First-principles data

## orthorhombic Ba3Ag2In9 (Immm, No. 71)
r2SCAN meta-GGA results
mean atomic volume: 28.3 Å3/atom

## rhombohedral SrMgPH (R-3m, No. 166)
r2SCAN meta-GGA results
mean atomic volume: 20.9 Å3/atom

## tetragonal Tl2BaTa2O7 (I4/mmm, No. 139)
r2SCAN meta-GGA results
mean atomic volume: 15.5 Å3/atom

## tetragonal Er2Ni2Sn (P4/mbm, No. 127)
r2SCAN meta-GGA results
mean atomic volume: 19.0 Å3/atom

## orthorhombic ordered Hf0.25Zr0.75 (Pmm2, No. 25)
r2SCAN meta-GGA results
mean atomic volume: 23.2 Å3/atom

## Cu3FeO6 (Cmmm)
r2SCAN+U results
mean atomic volume: 9.9 Å3/atom

## Y2Rh5InB2 (P4/mbm)
r2SCAN meta-GGA results
mean atomic volume: 14.8 Å3/atom

## cubic Na3AcO3 (Pm-3m, No. 221)
r2SCAN meta-GGA results
mean atomic volume: 17.8 Å3/atom

## tetragonal Y5Zn4Al (P4/mmm, No. 123)
r2SCAN meta-GGA results
mean atomic volume: 22.8 Å3/atom

## Zr4Pd2In5 (P2/m)
r2SCAN meta-GGA results
mean atomic volume: 21.1 Å3/atom

## In2PaI4Cl2 (C2/m)
r2SCAN+rVV10 results
mean atomic volume: 38.0 Å3/atom

## orthorhombic TiCoRhPt (Pmmm, No. 47)
r2SCAN meta-GGA results
mean atomic volume: 13.8 Å3/atom

## rhombohedral Ag6ThBr12 (R-3, No. 148)
r2SCAN+rVV10 results
mean atomic volume: 28.8 Å3/atom

## tetragonal Cd4MnSe5 (I-4, No. 82)
r2SCAN+rVV10 results
mean atomic volume: 27.6 Å3/atom

## cubic Fr2LiYbBr6 (Fm-3m, No. 225)
r2SCAN+rVV10 results
mean atomic volume: 33.0 Å3/atom

## monoclinic Y3GeOS (P21/m, No. 11)
r2SCAN meta-GGA results
mean atomic volume: 22.5 Å3/atom